β-moly disilicide in P6222 by G0W0@r2SCAN (with r2SCAN's spin-orbit coupling added) → calculated G0W0+SOC direct band gap 0.75 eV, calculated direct QP gap minus fundamental QP gap (G_0W_0, SOC included) 0.54 eV
ordered Mg0.75Hg0.25Te in P-43m by G0W0@r2SCAN (with r2SCAN's spin-orbit coupling added) → calculated G0W0+SOC direct band gap 2.20 eV, calculated direct QP gap minus fundamental QP gap (G_0W_0, SOC included) 0.00 eV
beta-tantalum oxide nitride by G0W0@r2SCAN (with r2SCAN's spin-orbit coupling added) → calculated G0W0+SOC direct band gap 3.21 eV, calculated direct QP gap minus fundamental QP gap (G_0W_0, SOC included) 0.17 eV
Cd2SnSiAs4 in I-4 by G0W0@r2SCAN (with r2SCAN's spin-orbit coupling added) → calculated G0W0+SOC direct band gap 0.75 eV, calculated direct QP gap minus fundamental QP gap (G_0W_0, SOC included) 0.00 eV
Li2Ga7 in Cm by G0W0@r2SCAN (with r2SCAN's spin-orbit coupling added) → calculated G0W0+SOC direct band gap 0.82 eV, calculated direct QP gap minus fundamental QP gap (G_0W_0, SOC included) 0.53 eV
BaIn2P2 in P63/mmc by G0W0@r2SCAN (with r2SCAN's spin-orbit coupling added) → calculated G0W0+SOC direct band gap 0.85 eV, calculated direct QP gap minus fundamental QP gap (G_0W_0, SOC included) 0.00 eV
Zn2OS in I-42d by G0W0@r2SCAN (with r2SCAN's spin-orbit coupling added) → calculated G0W0+SOC direct band gap 2.85 eV, calculated direct QP gap minus fundamental QP gap (G_0W_0, SOC included) 0.00 eV
KLaTe2 in R-3m by G0W0@r2SCAN (with r2SCAN's spin-orbit coupling added) → calculated G0W0+SOC direct band gap 3.18 eV, calculated direct QP gap minus fundamental QP gap (G_0W_0, SOC included) 0.70 eV
Bi4Nb2O11 in P-1 by G0W0@r2SCAN (with r2SCAN's spin-orbit coupling added) → calculated G0W0+SOC direct band gap 3.73 eV, calculated direct QP gap minus fundamental QP gap (G_0W_0, SOC included) 0.01 eV
scheelite-type hafnium germanate by G0W0@r2SCAN (with r2SCAN's spin-orbit coupling added) → calculated G0W0+SOC direct band gap 7.01 eV, calculated direct QP gap minus fundamental QP gap (G_0W_0, SOC included) 0.14 eV
Ga2Se5 in C2/m by G0W0@r2SCAN (with r2SCAN's spin-orbit coupling added) → calculated G0W0+SOC direct band gap 2.34 eV, calculated direct QP gap minus fundamental QP gap (G_0W_0, SOC included) 0.37 eV
PbSc2Se4 in Pnma by G0W0@r2SCAN (with r2SCAN's spin-orbit coupling added) → calculated G0W0+SOC direct band gap 2.49 eV, calculated direct QP gap minus fundamental QP gap (G_0W_0, SOC included) 0.36 eV
In3AsS3 in R3m by G0W0@r2SCAN (with r2SCAN's spin-orbit coupling added) → calculated G0W0+SOC direct band gap 0.66 eV, calculated direct QP gap minus fundamental QP gap (G_0W_0, SOC included) 0.00 eV
Ga2TeSe2 in Cc by G0W0@r2SCAN (with r2SCAN's spin-orbit coupling added) → calculated G0W0+SOC direct band gap 1.53 eV, calculated direct QP gap minus fundamental QP gap (G_0W_0, SOC included) 0.00 eV
BaZnBe2O4 in P-62c by G0W0@r2SCAN (with r2SCAN's spin-orbit coupling added) → calculated G0W0+SOC direct band gap 5.17 eV, calculated direct QP gap minus fundamental QP gap (G_0W_0, SOC included) 0.00 eV
YAl2N3 in Cmc21 by G0W0@r2SCAN (with r2SCAN's spin-orbit coupling added) → calculated G0W0+SOC direct band gap 4.06 eV, calculated direct QP gap minus fundamental QP gap (G_0W_0, SOC included) 0.13 eV
defect chalcopyrite HgIn2Te4 by G0W0@r2SCAN (with r2SCAN's spin-orbit coupling added) → calculated G0W0+SOC direct band gap 1.18 eV, calculated direct QP gap minus fundamental QP gap (G_0W_0, SOC included) 0.00 eV
Zr2N2Se in P63/mmc by G0W0@r2SCAN (with r2SCAN's spin-orbit coupling added) → calculated G0W0+SOC direct band gap 2.40 eV, calculated direct QP gap minus fundamental QP gap (G_0W_0, SOC included) 1.22 eV
B1 magnesium selenide by G0W0@r2SCAN (with r2SCAN's spin-orbit coupling added) → calculated G0W0+SOC direct band gap 4.21 eV, calculated direct QP gap minus fundamental QP gap (G_0W_0, SOC included) 0.79 eV
Ta2AsO6F in Imma by G0W0@r2SCAN (with r2SCAN's spin-orbit coupling added) → calculated G0W0+SOC direct band gap 3.03 eV, calculated direct QP gap minus fundamental QP gap (G_0W_0, SOC included) 0.04 eV
Sc3Al5O12 in Ia-3d by G0W0@r2SCAN → calculated G0W0+SOC direct band gap 7.06 eV, calculated direct QP gap minus fundamental QP gap (G_0W_0, SOC included) 0.04 eV
GaSbSe3 in Pnma by G0W0@r2SCAN (with r2SCAN's spin-orbit coupling added) → calculated G0W0+SOC direct band gap 1.78 eV, calculated direct QP gap minus fundamental QP gap (G_0W_0, SOC included) 0.26 eV
Ca3Nb2O8 in I41/a by G0W0@r2SCAN (with r2SCAN's spin-orbit coupling added) → calculated G0W0+SOC direct band gap 5.80 eV, calculated direct QP gap minus fundamental QP gap (G_0W_0, SOC included) 0.03 eV
ordered Hg0.5Zn0.5S in R3m by G0W0@r2SCAN (with r2SCAN's spin-orbit coupling added) → calculated G0W0+SOC direct band gap 1.52 eV, calculated direct QP gap minus fundamental QP gap (G_0W_0, SOC included) 0.00 eV
Mg2HgS3 in Cmc21 by G0W0@r2SCAN (with r2SCAN's spin-orbit coupling added) → calculated G0W0+SOC direct band gap 3.56 eV, calculated direct QP gap minus fundamental QP gap (G_0W_0, SOC included) 0.00 eV
SrAu2GeSe4 in I222 by G0W0@r2SCAN (with r2SCAN's spin-orbit coupling added) → calculated G0W0+SOC direct band gap 1.84 eV, calculated direct QP gap minus fundamental QP gap (G_0W_0, SOC included) 0.06 eV
Pb2Ti3O8 in C2/m by G0W0@r2SCAN (with r2SCAN's spin-orbit coupling added) → calculated G0W0+SOC direct band gap 3.35 eV, calculated direct QP gap minus fundamental QP gap (G_0W_0, SOC included) 0.21 eV
Sr5Sn2P6 in Pbam by G0W0@r2SCAN (with r2SCAN's spin-orbit coupling added) → calculated G0W0+SOC direct band gap 1.29 eV, calculated direct QP gap minus fundamental QP gap (G_0W_0, SOC included) 0.03 eV
Li2SiO3 (dilithium metasilicate) in Cmc21 by G0W0@r2SCAN → calculated G0W0+SOC direct band gap 9.33 eV, calculated direct QP gap minus fundamental QP gap (G_0W_0, SOC included) 0.35 eV
zinc-blende gallium monophosphide by G0W0@r2SCAN (with r2SCAN's spin-orbit coupling added) → calculated G0W0+SOC direct band gap 2.85 eV, calculated direct QP gap minus fundamental QP gap (G_0W_0, SOC included) 0.46 eV
ordered SrSe0.75S0.25 in Pm-3m by G0W0@r2SCAN (with r2SCAN's spin-orbit coupling added) → calculated G0W0+SOC direct band gap 3.99 eV, calculated direct QP gap minus fundamental QP gap (G_0W_0, SOC included) 0.00 eV
rock-salt strontium monoxide in Fm-3m by G0W0@r2SCAN (with r2SCAN's spin-orbit coupling added) → calculated G0W0+SOC direct band gap 5.71 eV, calculated direct QP gap minus fundamental QP gap (G_0W_0, SOC included) 0.11 eV